tetragonal TlPd2P2 (space group #139) | r2SCAN meta-GGA | volumetric mass density: 7.62 g/cm³ | ΔE vs. competing phases: 187 meV per atom | cohesive energy per atom: 3.63 eV/atom | total density of states (TDOS) at E_F: 0.38 per eV per atom
monoclinic Sn3Ni4Sb9 (space group #8) | r2SCAN meta-GGA | volumetric mass density: 7.32 g/cm³ | ΔE vs. competing phases: 18 meV per atom | cohesive energy per atom: 3.33 eV/atom | total density of states (TDOS) at E_F: 0.31 per eV per atom
Sc4Se3SCl4 (space group Cmm2) | r2SCAN+D4 | volumetric mass density: 3.34 g/cm³ | ΔE vs. competing phases: 13 meV per atom
orthorhombic HgBaSe2 (space group #62) | r2SCAN+rVV10 | volumetric mass density: 6.77 g/cm³ | ΔE vs. competing phases: 18 meV per atom | cohesive energy per atom: 3.44 eV/atom
triclinic V11MgLi9Na2SiO36 (space group #1) | r2SCAN meta-GGA | volumetric mass density: 2.97 g/cm³ | ΔE vs. competing phases: 23 meV per atom | cohesive energy per atom: 5.48 eV/atom
Co32Si15B (space group Cm) | r2SCAN meta-GGA | volumetric mass density: 7.74 g/cm³ | ΔE vs. competing phases: 26 meV per atom | cohesive energy per atom: 5.03 eV/atom | total density of states (TDOS) at E_F: 0.47 per eV per atom
MnFeSb (space group F-43m) | r2SCAN meta-GGA | volumetric mass density: 7.11 g/cm³ | ΔE vs. competing phases: 169 meV per atom | cohesive energy per atom: 3.47 eV/atom | total density of states (TDOS) at E_F: 0.42 per eV per atom
monoclinic Sc7ZrV7O32C (space group #8) | HSE06 hybrid DFT | volumetric mass density: 3.85 g/cm³ | ΔE vs. competing phases: 23 meV per atom
CoAl2Te4 (space group P-3m1) | r2SCAN+rVV10 | volumetric mass density: 5.26 g/cm³ | ΔE vs. competing phases: 75 meV per atom | cohesive energy per atom: 3.56 eV/atom | total density of states (TDOS) at E_F: 0.17 per eV per atom
AgCuBeSiTe4 (space group I-4) | r2SCAN+rVV10 | volumetric mass density: 5.71 g/cm³ | ΔE vs. competing phases: 13 meV per atom | cohesive energy per atom: 3.43 eV/atom
AlTaO4 (space group P2/c) | r2SCAN meta-GGA | volumetric mass density: 7.50 g/cm³ | ΔE vs. competing phases: 9 meV per atom | cohesive energy per atom: 7.00 eV/atom [experiment: AlTaO4 (alumotantite, Pbcn): density = 7.47 g/cm³]
monoclinic Ge (space group #12) | r2SCAN+rVV10 | volumetric mass density: 5.27 g/cm³ | ΔE vs. competing phases: 38 meV per atom | cohesive energy per atom: 4.02 eV/atom | total density of states (TDOS) at E_F: 0.04 per eV per atom [experiment: Ge (diamond cubic, Fd-3m): density = 5.323 g/cm³ (293 K); Ge (diamond, Fd-3m): cohesive energy = 3.85 eV per atom (0 K)]
Nb3Ge2N2 (space group P-6m2) | r2SCAN meta-GGA | volumetric mass density: 7.92 g/cm³ | ΔE vs. competing phases: 225 meV per atom | cohesive energy per atom: 5.91 eV/atom | total density of states (TDOS) at E_F: 0.42 per eV per atom
BeZnSi2As4 (space group P-42c) | r2SCAN meta-GGA | volumetric mass density: 4.43 g/cm³ | ΔE vs. competing phases: 14 meV per atom | cohesive energy per atom: 3.53 eV/atom
triclinic Pt4Br7F9 (space group #1) | r2SCAN+rVV10 | volumetric mass density: 6.42 g/cm³ | ΔE vs. competing phases: 35 meV per atom | cohesive energy per atom: 3.08 eV/atom
trigonal GeW8Se7S8 (space group #156) | r2SCAN+D4 | volumetric mass density: 8.37 g/cm³ | ΔE vs. competing phases: 108 meV per atom